Simulation summary

## Ta2Co3Ir (R-3m)
MS-B86bl results
remark: doubtful
formation energy: -0.31 eV/atom